Task: estimate the r²SCAN with semicore states result for an O atom (bonded to 4 Zn at 1.93 to 2.13 Å) in amorphous In-Ga-Zn oxide (In:Ga:Zn = 1:3:6) (defect-free, quenched sample 2) (remark: such values missed their lab check; a learned potential made the glass).
Answer: quadrupole coupling C_Q of ¹⁷O 2.59 MHz

Q: What does LAK on r²SCAN geometries give for an O atom (bonded to 3 In; to 3 In and 1 Ga without the defect; 2.21 Å from the defect) at an O vacancy (charge +2; the missing O was bonded to 4 In; nearest metals In at 2.0 Å, In at 2.3 Å, In at 2.4 Å, In at 2.4 Å and Ga at 3.3 Å) in amorphous InGaZnO_x (In/Ga/Zn molar ratio 3/1/2) (remark: such values missed their lab check; a learned potential made the glass; includes a lasting rearrangement of the glass)?
A: The quadrupole coupling C_Q of ¹⁷O is 4.02 MHz.

Q: What does LAK on r²SCAN geometries give for an O atom (bonded to 2 In, 1 Ga and 1 Zn; 3.10 Å from the defect) at an O vacancy (charge 0; the missing O was bonded to 1 In, 1 Ga and 1 Zn; nearest metals Ga at 1.5 Å, Zn at 1.8 Å, In at 1.8 Å, In at 3.4 Å and Zn at 3.4 Å) in amorphous InGaZnO4 (cooled at 3 K/ps) (remark: such values missed their lab check; a learned potential made the glass)?
A: The quadrupole coupling C_Q of ¹⁷O is -2.71 MHz.

Task: estimate the r2SCAN meta-GGA result for an O atom (bonded to 3 Ga; 2.93 Å from the defect) at an O vacancy holding one H (charge +1; as H on metal; the missing O was bonded to 3 Ga; nearest metals Ga at 1.7 Å, Ga at 2.7 Å, Zn at 3.2 Å, Ga at 3.3 Å and Zn at 3.5 Å) in amorphous InGaZnO_x (In/Ga/Zn molar ratio 1/2/1) (remark: such values missed their lab check; a learned potential made the glass).
Answer: quadrupole coupling C_Q of ¹⁷O 4.98 MHz and field-gradient asymmetry η 0.73

Task: estimate the LAK on r²SCAN geometries result for an O atom (bonded to 4 In; 3.89 Å from the defect) at an O vacancy (charge 0; the missing O was bonded to 3 In and 1 Ga; nearest metals In at 2.0 Å, In at 2.1 Å, In at 2.3 Å, Ga at 2.6 Å and In at 3.5 Å) in amorphous InGaZnO_x (In/Ga/Zn molar ratio 5/1/3) (remark: such values missed their lab check; a learned potential made the glass; it may ionize in a larger cell).
Answer: quadrupole coupling C_Q of ¹⁷O 2.28 MHz

Q: What does HSE06 on r²SCAN geometries give for an O atom (bonded to 1 In, 1 Ga and 1 Zn; 3.70 Å from the defect) at interstitial H (charge -1; as H on metal; nearest metals Ga at 1.5 Å, Ga at 2.5 Å, In at 2.6 Å, In at 3.0 Å and In at 3.1 Å) in amorphous InGaZnO_x (In/Ga/Zn molar ratio 2/2/1) (remark: such values missed their lab check; a learned potential made the glass; usually not the lowest form at this charge; includes a lasting rearrangement of the glass)?
A: The quadrupole coupling C_Q of ¹⁷O is 5.27 MHz.

Task: estimate the LAK on r²SCAN geometries result for an O atom (bonded to 1 In and 2 Ga; to 2 In and 2 Ga without the defect; 3.88 Å from the defect) at interstitial H (charge +1; as a hydroxyl; nearest metals Ga at 2.5 Å, In at 2.6 Å, In at 2.6 Å, In at 2.9 Å and In at 2.9 Å) in amorphous oxide of In and Ga in the atomic ratio 1:2 (remark: such values missed their lab check; a learned potential made the glass; includes a lasting rearrangement of the glass).
Answer: quadrupole coupling C_Q of ¹⁷O 2.92 MHz

Task: estimate the HSE06 on r²SCAN geometries result for an O atom (bonded to 2 In and 2 Zn at 1.93 to 2.15 Å) in amorphous oxide of In and Zn in the atomic ratio 1:1 (defect-free, melt-quenched sample 3) (remark: such values missed their lab check; a learned potential made the glass).
Answer: quadrupole coupling C_Q of ¹⁷O 2.94 MHz

Q: What does HSE06 on r²SCAN geometries give for an O atom (bonded to 1 Ga and 2 Zn; 2.75 Å from the defect) at an O vacancy (charge 0; the missing O was bonded to 2 Ga and 1 Zn; nearest metals Ga at 1.5 Å, Ga at 1.6 Å, Zn at 2.0 Å, Zn at 2.7 Å and Zn at 3.6 Å) in amorphous Ga-Zn oxide (Ga:Zn = 1:2) (remark: such values missed their lab check; a learned potential made the glass)?
A: The quadrupole coupling C_Q of ¹⁷O is 5.01 MHz.

Task: estimate the r2SCAN meta-GGA result for an O atom (bonded to 3 In; 2.68 Å from the defect) at an O vacancy holding one H (charge +1; as H on metal; the missing O was bonded to 4 In; nearest metals In at 2.2 Å, In at 2.3 Å, In at 2.4 Å, In at 2.5 Å and In at 3.7 Å) in amorphous oxide of In and Ga in the atomic ratio 1:1 (remark: such values missed their lab check; a learned potential made the glass).
Answer: quadrupole coupling C_Q of ¹⁷O 4.54 MHz and field-gradient asymmetry η 0.50

Task: estimate the LAK on r²SCAN geometries result for an O atom (bonded to 1 In and 2 Zn; 3.48 Å from the defect) at an O vacancy (charge 0; the missing O was bonded to 3 In; nearest metals In at 1.6 Å, In at 2.0 Å, In at 2.2 Å, Ga at 3.0 Å and Zn at 3.2 Å) in amorphous InGaZnO_x (In/Ga/Zn molar ratio 4/2/3) (remark: such values missed their lab check; a learned potential made the glass).
Answer: quadrupole coupling C_Q of ¹⁷O 4.16 MHz

Q: What does HSE06 on r²SCAN geometries give for an O atom (bonded to 1 In and 3 Zn; 3.87 Å from the defect) at an O vacancy holding one H (charge +1; as H on metal; the missing O was bonded to 3 In and 1 Zn; nearest metals Zn at 2.0 Å, In at 2.1 Å, In at 2.2 Å, In at 2.7 Å and Zn at 2.8 Å) in amorphous In-Zn oxide (In:Zn = 1:3) (remark: such values missed their lab check; a learned potential made the glass)?
A: The quadrupole coupling C_Q of ¹⁷O is -3.07 MHz.

Task: estimate the HSE06 on r²SCAN geometries result for an O atom (bonded to 1 In, 1 Ga and 1 Zn; 3.19 Å from the defect) at an O vacancy (charge 0; the missing O was bonded to 1 In and 2 Ga; nearest metals Ga at 1.5 Å, Ga at 1.6 Å, In at 2.7 Å, Zn at 3.3 Å and In at 3.5 Å) in amorphous InGaZnO_x (In/Ga/Zn molar ratio 1/3/2) (remark: such values missed their lab check; a learned potential made the glass).
Answer: quadrupole coupling C_Q of ¹⁷O 5.64 MHz

Q: What does LAK on r²SCAN geometries give for an O atom (bonded to 1 Ga and 2 Zn; 3.13 Å from the defect) at interstitial H (charge -1; as a hydroxyl; nearest metals Zn at 2.6 Å, Zn at 2.6 Å, Ga at 2.6 Å, Ga at 2.6 Å and In at 2.9 Å) in amorphous InGaZnO_x (In/Ga/Zn molar ratio 1/1/2) (remark: such values missed their lab check; a learned potential made the glass; metals trap two of the electrons, and in HSE06 such forms are almost never as stable as charge +1; includes a lasting rearrangement of the glass)?
A: The quadrupole coupling C_Q of ¹⁷O is 4.58 MHz.

Q: What does LAK on r²SCAN geometries give for an O atom (bonded to 2 In and 1 Ga; 3.68 Å from the defect) at interstitial H (charge -1; as a hydroxyl; nearest metals In at 2.5 Å, In at 2.6 Å, In at 2.7 Å, Zn at 2.8 Å and In at 2.8 Å) in amorphous InGaZnO_x (In/Ga/Zn molar ratio 3/1/1) (remark: such values missed their lab check; a learned potential made the glass; metals trap two of the electrons, and in HSE06 such forms are almost never as stable as charge +1; includes a lasting rearrangement of the glass; the sign means little, as η is near 1)?
A: The quadrupole coupling C_Q of ¹⁷O is -3.17 MHz.

Q: What does HSE06 on r²SCAN geometries give for an O atom (bonded to 2 In and 2 Zn at 1.98 to 2.21 Å) in amorphous oxide of In and Zn in the atomic ratio 2:1 (defect-free, melt-quenched sample 2) (remark: such values missed their lab check; a learned potential made the glass)?
A: The quadrupole coupling C_Q of ¹⁷O is -3.28 MHz.